DFT results

PET-OMat-S (machine-learned potential) run on Cu2Ag3Co3 [R3m] finished: elastic modulus C44 = 28.82 GPa, Voigt-Reuss-Hill Poisson ratio ν_VRH = 0.356
AM05 run on InAl5N3As3 [Cm], P substituting for As (site 2 of 3), 1 in 9 finished: theoretical occupied-unoccupied gap = 0.000 eV
DFT-PBEsol run on Rh3Zr2Hf, film, in (001) orientation,, about 15 Å thick (on the ordered crystal's own axes), with Co for the outermost Rh finished: mean nearest-neighbour (NN) spacing = 2.651 Å, height difference Δz between the highest and lowest atoms = 12.18 Å, shortest interatomic distance between a substituted site and the remainder of the film = 2.544 Å
rVV10 run on Al2MgSe4 [R-3m], ultrathin sheet, 1 layer finished: enthalpy of formation = -0.9 eV atom⁻¹
DFT-PBEsol run on Ni2PdPt [R3m], (11-20) surface, 6.7 Å film finished: D(E) averaged from about 0.2 eV below to about 0.2 eV above EF = 1.607 states/eV per atom, spin polarization near EF = -61.30 %, maximum atom-resolved spin moment = 0.876 μ_B
HISS run on AlGa3In3As7 [P1], Al(Ga)× (site 2 of 3), 28-atom cell finished: theoretical largest gap near EF = 1.371 eV, theoretical occupied-unoccupied gap = 1.371 eV
WC run on Pd2Au2Bi, (100) film, about 14 Å thick (on the ordered crystal's own axes), with Pt for the outermost Au (remark: doubtful: the cells may differ in a second way, such as a distortion that only some of them made, so their differences needn't come from the stated change) finished: D(E) averaged from about 0.2 eV below to about 0.2 eV above EF = 0.552 states/eV per atom
DFT-PBEsol run on Rb2Cs2OBr2 [I4/mmm], Cu(i)×, 35-atom cell, from the pure elements finished: defect formation enthalpy ΔHf = 2.3 eV
DFT (r2SCAN) run on Ca2ScIn3O8 [Cm] finished: mixing enthalpy with respect to Cmcm CaSc2O4 and Cmcm CaIn2O4 = 8.863 meV/atom
DFT (r2SCAN) run on Sc8C2O [C2/m] finished: D(E) averaged from about 0.4 eV below to about 0.4 eV above EF = 0.984 states/eV per atom
MACE-MPA-0 (machine-learned potential) run on Ba2CuAsO [P21/m] finished: GH = 27.22 GPa, aggregate Young's modulus Y (VRH) = 68.70 GPa, Voigt-Reuss-Hill Poisson ratio ν_VRH = 0.262, polycrystalline longitudinal sound velocity = 3.825 km/s, transverse wave speed cT in a polycrystalline solid = 2.172 km/s, elastic-constant Debye temperature TD = 246.9 K
DFT-PBEsol run on AgBa, film, in (010) orientation,, about 10 Å thick finished: theoretical bandgap = 0.0 eV
hybrid DFT (HSE06) run on Hf4CN3 [C2/m], v(C)×, 48-atom cell, from the pure elements (remark: doubtful: it includes the strain energy of another functional's geometry) finished: defect formation enthalpy ΔHf = 2.2 eV
BEEF-vdW run on PdNiCo10Mn8 [I4/mmm] finished: total magnetic moment per atom = 1.8 μ_B/atom
HSEsol run on CuZrGe [Pnma] finished: D(E) averaged from about 0.4 eV below to about 0.4 eV above EF = 0.313 states/eV per atom
PET-OMat-S (machine-learned potential) run on Zr2Y2N3 [C2/m] finished: enthalpy of formation = -1.6 eV atom⁻¹